DFT results

Formula, Space group, Functional, Remark, Result
C4H5CoN9, No. 14, r2SCAN+rVV10, -, net magnetic moment 0.0 μB/atom
Tb3Ir3Ga8, Immm, DFT-r2SCAN, -, formation energy -0.8 eV/atom
La4Sb2AsS, No. 10, r2SCAN+rVV10, -, shear modulus 38.4 GPa; Young's modulus 96.6 GPa; Poisson ratio 0.26; density 6.07 g/cm³; hydrostatic bulk modulus 66.5 GPa; universal anisotropy index 1.3
C3H4FeO5, No. 7, r2SCAN+U+rVV10, -, net magnetic moment 0.0 μB/atom
K4Ag2AsP, No. 38, r2SCAN+rVV10, -, field gradient Vzz (P) -2.65 ×10²¹ V/m²; field gradient's asymmetry (P) 0.47
CeRh2O5, Pnma, DFT-r2SCAN, -, distance to the next valence band 0.00 eV
Cs2AgCrI6, No. 225, r2SCAN + spin-orbit coupling, -, magnetic anisotropy constant -0.28 MJ/m³; magnetic anisotropy energy -0.67 meV per magnetic atom
Na6OSe2, No. 164, DFT-r2SCAN, -, energy above hull 47 meV/atom; cohesive energy 2.84 eV/atom; density 2.88 g/cm³
CuCrSnTe4, No. 74, r2SCAN+rVV10, -, net magnetic moment 0.0 μB/atom
C16H10F4I2N6O2, P-1, r2SCAN+rVV10, -, mean electron effective mass 5.20 m_e
Na3ErSb2Te6, No. 12, r2SCAN+rVV10, 4f levels left out, energy above hull 3 meV/atom; density 5.56 g/cm³; formation energy with spin-orbit coupling -0.856 eV/atom
Cs4PbGe3Cl12, No. 229, r2SCAN+rVV10, -, distance to the next valence band 1.91 eV
La2Pd5Cu2Ag, P4/mbm, DFT-r2SCAN, -, calculated band gap 0.0 eV
Sr3In2Sn2, No. 12, DFT-r2SCAN, -, unscreened plasma energy of free electrons 2.69 eV; least unscreened plasma energy over polarisations 1.86 eV; lowest plasmon 10.95 eV; sunlight absorbed by an opaque piece 54 %; daylight through a 10 nm film 28 %; width of hyperbolic range 0.17 eV
NdRuSi, No. 129, DFT-r2SCAN, -, permittivity at 633 nm (ε1) 7.8; permittivity at 633 nm (ε2) 14
Ca3Rh2Ge4, No. 12, DFT-r2SCAN, -, "electrons per atom (filled shells, Rh 4d) 8.5; band centre from the Fermi level (filled shells, Rh 4d) -2.82 eV; electrons per atom (filled shells, Ge 4s) 1.6; band centre from the Fermi level (filled shells, Ge 4s) -8.70 eV; electrons per atom (filled shells, Ge 4p) 3.2; band centre from the Fermi level (filled shells, Ge 4p) -2.84 eV"